Calculations on the band of the antisymmetric N-C stretch of CH3 bonded to N (3 modes per cell) at the reacting site after the step Mg-O-H* + Hf(NMe2)4 → Mg-O-Hf(NMe2)3* + HNMe2 (earlier: MgCp2 binds at O-H and loses Cp as CpH, then H2O replaces the grafted group's Cp with OH, releasing CpH) on (101)-oriented alpha-cristobalite SiO₂ with 4.9 Q3 Si-OH surface sites per nm² (cell area 1.6 nm²) with GGA-PBEsol (remark: not checked against measurements; the product may have lower forms) yield an IR intensity per cell with the field normal to the surface of 38 km/mol. Calculations on the band of the Si-C stretch of CH3 bonded to Si (one mode per cell) at the reacting site after the step SiH3CH3(g) → SiH3* + CH3* (at the two atoms of one dimer (bare Si and bare Ge)) on otherwise hydrogen-saturated 2×1 silicon (001) surface (cell area 2.4 nm²) with GGA-PBEsol (remark: not checked against measurements; the product may have lower forms) yield an IR intensity per cell with the field normal to the surface of 2.4 km/mol. With GGA-PBEsol, we obtain for the band of the rock of NH2 bonded to Si (the lower in wavenumber of 2 such; one mode per cell) at the reacting site after the step N-H* + HfCl4 → N-HfCl3* + HCl on amorphous Si3N4 with 4.3 NH2 and 4.3 NH per nm² (1.2 nm² cell) (remark: not checked against measurements; one small patch, and a learned potential made the glass; the product may have lower forms; rough, from few k-points) an absolute IR intensity A per cell (E ∥ surface, both directions summed) of 34 km/mol.